Simulation summary

r2SCAN predicts that CuAl2-type Mo2B has a total magnetic moment per atom of 0.00 Bohr magnetons per atom.
r2SCAN gives Ni3Ge (Pmmn) (spin-orbit: if heavy) a 300 K resistivity of 8-nm-wide square nanowires from r2SCAN, corrected for spin-orbit interaction where applicable of 17.0 micro-ohm cm.
strained cells' stresses (r2SCAN+rVV10) predicts that InSbSe3 (C2/m) (temperature: 600, bands: hse06, carriers: electrons, doping: 19) has a P-wave modulus (AMSET input) of 47 GPa.
r2SCAN predicts that a (110)-oriented surface of yttrium titanium tantalum oxide (YTiTaO6) (#8) has a surface energy γ of 1.07 J/m².
r2SCAN gives actinium cobalt carbide (AcCoC2) (#76) a cell volume per atom of 14.5 A^3/atom.
AMSET without the carriers' screening of phonons (r2SCAN's bands fitted to HSE06's, with spin-orbit coupling) gives Tl3GeTe3 (#148) (temperature: 600, bands: hse06, carriers: holes, doping: 19) a Seebeck coefficient calculated with AMSET at 600 K and a hole concentration of 10¹⁹ cm⁻³ of 448 uV/K, a peak thermoelectric power factor (PF) for holes calculated with AMSET at 600 K of 10.4 μW/(cm K²), a p-type PF_max (AMSET, best axis, 600 K) of 10.6 μW/(cm K²), a p-type power factor anisotropy at 600 K (AMSET, best-axis peak over worst-axis value at the same doping) of 1.1 and a figure of merit zT at 600 K and optimal hole doping, using an assumed value of κ_l of 0.48.
phonons alone in r2SCAN, at 300 K predicts that ordered Hf0.5Ti0.5N (#123) has a r2SCAN electron mean free path at 300 K of 3.0 nm.
r2SCAN predicts that a (101)-oriented surface of lead iron ruthenium oxide (Pb2FeRuO6) (#107) (remark: may be polar) has a surface energy γ of 0.89 J/m².
r2SCAN+U gives FeSiO3 (C2/c) a computed smallest valence-to-conduction band separation at the same k-point of 2.60 eV.
r2SCAN predicts that magnesium titanium tantalum nitride (MgTi2Ta2N6) (#5) has a ΔH_f of -1.44 eV per atom.
r2SCAN gives BePo (#186) (temperature: 300) a c-axis lattice thermal conductivity at 300 K from the Boltzmann transport equation with r2SCAN of 34.54 W/m·K.
r2SCAN+rVV10 predicts that GeS2 (#137) has a lowest zone-center optical phonon frequency of 35 cm^-1, a highest Γ-point phonon frequency including LO–TO splitting of 434 cm^-1 and a max. principal static dielectric constant ε_s of 7.8.